First-principles data

* Ge(100)-2×1 surface saturated with H–Ge–Ge–OH dimers, all oriented the same way within a row, surface O atom (bonded to Ge, and to Hf of the adsorbate; level with the adsorbate-free surface's top heavy atom) beside the adsorbed product of the step O-H* + Hf(NMe2)4 → O-Hf(NMe2)3* + HNMe2, coverage 0.78 per nm²: r2SCAN+rVV10 (remark: the product may have lower forms) O–Ge bond length 1.77 Å, r(O_surf–Hf_ads) 1.93 Å